Compound & Space group & Case & Theory & Remark & Result \\
\hline
ordered Ga$_{0.6}$Al$_{0.4}$As$_{0.2}$Sb$_{0.8}$ & Imm2, no. 44 & - & PET-OMat-S (machine-learned potential) & - & formation energy -0.2 eV atom⁻¹ \\
PbHgTe$_{2}$ & R3m, no. 160 & 2D sheet, 2L & SCAN & doubtful & EA 4.9 eV \\
Li9Bi2Sb & Immm & (001) surface, 7.0 Å film & r2SCAN & - & average nearest-neighbor distance ⟨d$_{NN}$⟩ 2.742 Å; extent of the slab's atomic coordinates along the surface normal 4.872 Å; minimum interatomic distance 2.659 Å \\
TiBr$_{3}$ & P-1, no. 2 & 2D sheet, 1L & PBE+D3(BJ) & - & cleaving energy 0.2 J/m² \\
NaCd$_{3}$ & Fm-3m, no. 225 & - & PBE & - & a-axis lattice constant 7.179 Å; mass density 6.467 g cm⁻³; average nearest-neighbor distance ⟨d$_{NN}$⟩ 3.109 Å; mean separation ⟨d⟩ between cadmium and its 8 closest neighbors 3.109 Å \\
Al$_{2}$NP & R3m, no. 160 & - & PBEsol & - & G$_{H}$ 45.03 GPa; E$_{Hill}$ 119.0 GPa; C$_{11}$ 163.3 GPa; C$_{12}$ 71.86 GPa; C$_{13}$ 73.66 GPa; C$_{33}$ 253.8 GPa \\
YTeCl(11-20) surface & P6$_{3}$mc, no. 186 & film thickness 8.5 Å & PET-OMat-S (machine-learned potential) & - & surface energy 0.3 J/m² \\
KCaCO$_{3}$F(11-20) surface & P-6m2, no. 187 & film thickness 5.2 Å & PBE & - & average nearest-neighbor distance ⟨d$_{NN}$⟩ 1.792 Å; extent of the slab's atomic coordinates along the surface normal 4.460 Å; minimum interatomic distance 1.265 Å \\